DFT results

At the r²SCAN+rVV10 level, a surface Mo atom (bonded to 10 Mo, and to 2 C and Co of the adsorbate; 0.2 Å above the adsorbate-free surface's top heavy atom) beside intact adsorbed dicobalt hexacarbonyl tert-butylacetylene on clean (110) surface of molybdenum (coverage 0.65 per nm²) (remark: partly dissociated, with a bond stretched by over 18%) shows a length of the shortest molybdenum–molybdenum bond of 2.70 angstrom, a length of the longest molybdenum–molybdenum bond of 3.21 angstrom, a d_min(Mo_surf–C_ads) of 2.34 angstrom, a longest surface–adsorbate Mo–C bond of 2.55 angstrom and a surface–adsorbate Mo–Co bond length of 2.72 angstrom.